formula & symmetry & case & theory & remark & result \\
\hline
barium zinc germanide BaZnGe & P6_3/mmc & (10-11) slab, outermost layer a half layer of Ba, subsurface Zn & r2SCAN & - & vacuum work function 2.37 eV \\
indium tungsten oxide In6WO12 & R-3 & one indium and one tungsten atom with their lattice sites swapped, charge: 0 & r2SCAN & - & close anti-site pair energy 1.62 eV \\
cobalt phosphide CoP & Pnma & neutral Co-site vacancy (VCo), Co-rich & r2SCAN & - & defect formation energy (no ionic relaxation) 1.72 eV; variation of the total magnetic moment -2 Bohr magnetons \\
lanthanum erbium sulfide LaEr3S6 & P2_1/m & (100) slab, outermost layer S, subsurface Er, S and S, from the bulk band edges & r2SCAN & 4f levels left out & ionization potential 5.40 eV \\
pyrochlore Y2Ti2O7 & - & (100) slab, outermost layer a half layer of Y2Ti2, subsurface O, from the bulk band edges & HSE06 & - & electron affinity χ 2.96 eV \\
Sr3InRhO6 & R-3c & La on Sr's site & r2SCAN with HSE06 band edges & further charges may be stable & ZPL (h⁺ capture at q = 0) 2.43 eV; dFC (hole capture, initial charge state 0) 1.20 eV; mean phonon energy ħω for hole capture at q = 0 54 meV; lower bound to the Huang-Rhys S factor for hole capture at a centre in charge state 0 22.5; classical hole capture barrier from the configuration coordinate diagram (initial charge 0) 0.31 eV; emission maximum assuming radiative hole capture by a center of charge 0 1.22 eV \\
magnesium tungsten nitride Mg3WN4 & Pmn2_1 & W-on-Mg antisite defect (WMg), Wyckoff position 4b at (0.25, 0.33, 0.5) & HSE06 & - & ε(4+/3+) − Ev 0.88 eV; Ec − ε(4+/3+) 3.95 eV; ε(3+/2+) − Ev 1.60 eV; Ec − ε(3+/2+) 3.23 eV; ε(2+/+) − Ev 2.16 eV; Ec − ε(2+/+) 2.67 eV \\
YAgHfS4 & Imma & (001) surface, ending in Hf2S4 over Ag and, on the other side, ending in Ag over 2 S & r2SCAN & - & mean surface energy γ 0.58 J/m²; offset of occupied surface levels above the VB edge 0.45 eV; mean direction-averaged surface stress (tensile positive) 0.6 N/m \\
NiPt0.5Fe0.5 & P4/mmm & random alloy & r2SCAN & - & enthalpy of mixing -36.5 meV atom⁻¹; symmetric Margules parameter W -0.292 eV per shared site; net spin magnetic moment per atom 1.25 μB per atom; mass per unit volume 12.46 g/cc; excess volume relative to Vegard's law 1.3 % \\
V1.5Cr1.5Ge & Pm-3n & chemically disordered alloy & r2SCAN & - & E_form -0.21 eV atom⁻¹ \\
thulium iron silicide TmFe2Si2 & I4/mmm & (103) slab, outermost layer Fe, subsurface Si & r2SCAN & 4f moments left out & atom-projected moment m of the Fe atoms closest to the surface 2.52 Bohr magnetons \\
KHo(CO3)2 & C2/c & neutral O-site vacancy (VO), 8f position, fractional coordinates 0.23, 0.02, 0.62, oxygen-rich environment & r2SCAN & - & ΔEf 4.76 eV \\
calcium gallium antimonide Ca5Ga2Sb6 & Pbam & Te substitutional on Sb (TeSb), Wyckoff position 4h (0.16, 0.09, 0.5), at the chemical potential limit most favourable to the defect & r2SCAN+rVV10 with HSE06 band edges & - & formation energy (EF = Eg/2) 0.81 eV \\
scandium iron silicide Sc2FeSi2 & C2/m & neutral Fe-site vacancy (VFe), Fe-rich & r2SCAN & - & defect formation energy (no ionic relaxation) 1.54 eV; variation of the total magnetic moment 2.4 Bohr magnetons \\
Pr2O2Te & I4/mmm & Pr-site vacancy (VPr) & r2SCAN with HSE06 band edges & further charges may be stable & number of unpaired electrons outside 4f shells in charge state -2 1; number of unpaired electrons outside 4f shells in charge state -3 0.00 \\
barium scandium oxide Ba3Sc4O9 & R-3m & neutral Ba-site vacancy (VBa), Wyckoff position 6c at (0, 0, 0.42), Ba-rich limit & r2SCAN & - & defect formation energy (no ionic relaxation) 9.21 eV \\